Calculated properties

| Compound | Space group | System | Theory | Remark | Result |
|---|---|---|---|---|---|
| AgMg2AlTe4 | #82 | - | HSE06 hybrid DFT | - | V/N 32.3 Å³ per atom |
| HgBeTe2 | #122 | bands: hse06, direction: fastest, kelvin: 300, field: 100, length: 50, height: 0.6 | ensemble Monte Carlo (on r2SCAN's valleys corrected by HSE06, with an input set by hand) | with an input chosen by hand | mean electron velocity over the first 50 nm of travel (E = 100 kV/cm) 3.44 10⁷ cm/s; MC-simulated electron mobility μn along the applied field 820 cm² V⁻¹ s⁻¹ |
| ordered Hf0.5Zr0.5(20-23) surface | #187 | - | r2SCAN meta-GGA | - | surface energy σ 1.94 J m⁻² |
| Sr2OTe | #129 | - | HSEsol, of the electrons alone, at long wavelengths | - | birefringence Δn 0.086; refractive index (RI) 2.174 |
| Ba2(CN2)F2 | #64 | - | HSE06 hybrid DFT | - | theoretical smallest direct band-gap energy Eg,dir 4.70 eV |
| Li3BiO4 | Pmn21 | - | HSE06 hybrid DFT | - | theoretical band gap Eg 2.96 eV |
| TiSnO4 | P-421m | - | r2SCAN meta-GGA | - | bulk modulus K 219 GPa |
| La6Pd2Ag | #162 | - | r2SCAN meta-GGA | - | ρ_calc 6.02 g/cm³; formation energy ΔEcp relative to the most competing phases 178 meV/atom; crystal binding energy relative to isolated atoms 4.13 eV/atom; total DOS at the Fermi energy 0.88 per eV per atom |